DFT results

| formula | symmetry | system | functional | result |
|---|---|---|---|---|
| yttrium scandium nitride YScN2 | #12 | under uniaxial strain of +1.6% in the [100] direction | SevenNet-0 (machine-learned potential) | strain energy 2.761 meV per atom; uniaxial stress (+ tensile, − compressive) 4.228 GPa |
| barium tin sulfide BaSnS2 | #14 | biaxially strained by +1% in the (010) plane | PET-OMat-S (machine-learned potential) | strain energy 1.416 meV per atom; direction-averaged in-plane stress σ_ip (positive for tension) 0.704 GPa |
| CoPt7Ni6 | C2/m | +1% uniaxial strain along [001] | EAM (force field) | strain energy 0.546 meV per atom; uniaxial stress (+ tensile, − compressive) 1.381 GPa |
| Mg2STe | P3m1 | +2% biaxial strain in the (0001) plane, other dimensions held | SevenNet-0 (machine-learned potential) | strain energy 6.764 meV per atom; direction-averaged in-plane stress σ_ip (positive for tension) 1.794 GPa |
| rutile SnO2 | P42/mnm | -2% uniaxial strain along [001] | PET-OMat-S (machine-learned potential) | strain energy 4.653 meV per atom; uniaxial stress (+ tensile, − compressive) -5.942 GPa |
| strontium lead titanium oxide SrPbTi2O6 | #123 | +2.25% equibiaxial strain in (001), other strain components zero | DFT-PBE | strain energy 13.96 meV per atom; direction-averaged in-plane stress σ_ip (positive for tension) 7.947 GPa |
| GeN4SiSn | #8 | biaxially strained by +0.5% in the (001) plane | PET-OMat-S+D3(BJ) (machine-learned potential) | strain energy 0.890 meV per atom; direction-averaged in-plane stress σ_ip (positive for tension) 2.727 GPa |
| intermetallic WRuIrCo | #47 | under uniaxial strain of +1.5% in the [100] direction | MACE-MPA-0 (machine-learned potential) | strain energy 3.102 meV per atom; uniaxial stress (+ tensile, − compressive) 5.107 GPa |
| intermetallic Ti5Ga4 | #193 | biaxially strained by -0.8% in the (0001) plane | PET-MAD-S 1.6 (machine-learned potential) | strain energy 1.678 meV per atom; direction-averaged in-plane stress σ_ip (positive for tension) -2.231 GPa |
| PZT 50/50 (Pb2ZrTiO6) | #25 | +4.5% [001]/[100] shear strain | MACE-MPA-0+D3(BJ) (machine-learned potential) | strain energy 1.643 meV per atom; shear stress σ_s 1.546 GPa |
| orthorhombic platinum silicide | - | biaxially strained by +1% in the (001) plane | SevenNet-0 (machine-learned potential) | strain energy 0.985 meV per atom; direction-averaged in-plane stress σ_ip (positive for tension) 0.976 GPa |
| intermetallic MoFeAl6 | #12 | biaxially strained by +2.4% in the (100) plane | MACE-MPA-0 (machine-learned potential) | strain energy 13.35 meV per atom; direction-averaged in-plane stress σ_ip (positive for tension) 5.921 GPa |